First-principles data

Calculations on Sn on In's site in zinc-blende InAs (F-43m) (charge +1) with DFT-r2SCAN yield an off-center displacement of Sn of 0.00 Å.